Calculated properties

Crystal  Symmetry  Case  Theory  Result
C1 Co1 Dy1  No. 131  (0 0 1) slab, outermost layer CoC, subsurface Dy and, on the other side, outermost layer Dy, subsurface CoC  DFT (r2SCAN)  average surface energy 2.26 J/m^2; average of the principal surface stresses (mean of both faces, tension positive) 0.7 N/m
Pd3Te2  R32  (01-12) surface, ending in half a plane of Pd over Pd and Te  DFT (r2SCAN)  average surface energy 0.62 J/m^2; average of the principal surface stresses (mean of both faces, tension positive) 0.8 N/m
full-Heusler ScPd2Pb  -  (1 0 0) slab, outermost layer ScPb, subsurface 2 Pd and, on the other side, outermost layer 2 Pd, subsurface ScPb  DFT (r2SCAN)  average surface energy 1.26 J/m^2; average of the principal surface stresses (mean of both faces, tension positive) 1.6 N/m
Ag1 Al1 Se1 Te1  No. 24  (1 1 0) slab, outermost layer AgAlTe2, subsurface Se and, on the other side, outermost layer Se, subsurface AgAl  r2SCAN+rVV10  average surface energy 0.47 J/m^2; average of the principal surface stresses (mean of both faces, tension positive) 0.7 N/m
Hf1 N2 Zr1  No. 166  (10-11) slab, outermost layer Zr, subsurface N and, on the other side, outermost layer N, subsurface Hf  DFT (r2SCAN)  average surface energy 2.36 J/m^2; average of the principal surface stresses (mean of both faces, tension positive) 0.3 N/m
Au1 Ba12 Pd5  No. 12  (0 0 1) slab, outermost layer 3 Ba, subsurface Pd2Au and, on the other side, outermost layer 3 Ba, subsurface 3 Pd  r2SCAN+rVV10  average surface energy 0.27 J/m^2; work of cleavage 34.0 meV Å⁻²; average of the principal surface stresses (mean of both faces, tension positive) -0.1 N/m
Ca4Al2Si2O11  C2  (20-1) surface, ending in half a plane of Ca over O  DFT (r2SCAN)  average surface energy 0.95 J/m^2; filled surface-state level above E_v 0.16 eV; surface LUMO depth below the bulk conduction band minimum 1.23 eV; average of the principal surface stresses (mean of both faces, tension positive) 0.9 N/m
Hf1 Pd4 Sb4 Ti2  No. 121  (0 0 1) slab, outermost layer a half layer of Pd, subsurface Sb and, on the other side, outermost layer a half layer of Pd, subsurface HfSb2  DFT (r2SCAN)  average surface energy 1.36 J/m^2; average of the principal surface stresses (mean of both faces, tension positive) 1.4 N/m
P1 Sb3 Sn2 Zn2  No. 5  (1 1 0) slab, outermost layer a half layer of Zn, subsurface Sb and, on the other side, outermost layer a half layer of Zn, subsurface Sb and Sn  r2SCAN+rVV10  average surface energy 0.76 J/m^2; average of the principal surface stresses (mean of both faces, tension positive) 1.1 N/m
Fe5 O7  No. 12  (1 0 -1) slab, outermost layer a half layer of FeO, subsurface FeO and O  DFT (r2SCAN)  average surface energy 1.40 J/m^2; average of the principal surface stresses (mean of both faces, tension positive) -1.7 N/m
Al4 Fe3 Ni1  No. 123  (1 0 0) slab, outermost layer 4 Al, subsurface Fe3Ni and, on the other side, outermost layer Fe3Ni, subsurface 4 Al  DFT (r2SCAN)  average surface energy 2.22 J/m^2; average of the principal surface stresses (mean of both faces, tension positive) 1.5 N/m
SrIrP  P213  (111) surface, ending in Sr over P and, on the other side, ending in Ir over 3 P  DFT (r2SCAN)  average surface energy 1.31 J/m^2; average of the principal surface stresses (mean of both faces, tension positive) 0.2 N/m